{"formula": "GeSi3", "sg": "P-4m2", "xc": "PBE0@PBE", "calculated maximum gap around the Fermi energy [eV]": 1.496, "calculated HOMO-LUMO energy gap ΔE_HL [eV]": 1.496}
{"formula": "WZrSb2Cl2", "sg": "P-6m2", "case": "neutral F interstitial, 24-atom cell", "xc": "rev-vdW-DF2", "density of states within about 0.4 eV of the Fermi energy [states/eV per atom]": 0.459}
{"formula": "(100) intermetallic MnFeGaBi surface", "sg": "Pmn21", "case": "4.1 Å film", "xc": "DFT (PBEsol)", "net magnetization [μB/atom]": 1.4}
{"formula": "(110) chalcopyrite CuGaTe2 surface", "case": "4.2 Å film", "xc": "HSE03", "electron affinity (EA) [eV]": 3.5}
{"formula": "(11-20) wurtzite BeO surface", "sg": "P63mc", "case": "10.8 Å film", "xc": "DFT (PBEsol)", "average nearest-neighbor distance [Å]": 1.602, "slab thickness between the outermost nuclei [Å]": 9.388, "closest atom–atom distance [Å]": 1.524}
{"formula": "GeSSe", "sg": "P3m1", "case": "2D sheet, 1 layer", "xc": "r²SCAN+D3(BJ)", "remark": "doubtful", "VBM depth below vacuum [eV]": 6.3}
{"formula": "HfPt2SeTe5", "sg": "P3m1", "case": "Bi substituting for Te (site 4 of 5), 1 in 20", "xc": "r²SCAN+rVV10", "density of states within about 0.4 eV of the Fermi energy [states/eV per atom]": 0.260}
{"formula": "intermetallic Co2Cu", "sg": "P-3m1", "case": "Zn substituting for Co, 1 in 18", "xc": "DFT (PBEsol)", "density of states within about 0.4 eV of the Fermi energy [states/eV per atom]": 0.845, "near-E_F spin polarization [%]": -57.49, "total spin moment m_s of the cell [Bohr magnetons]": 26.76, "maximum atom-resolved spin moment [Bohr magnetons]": 1.641}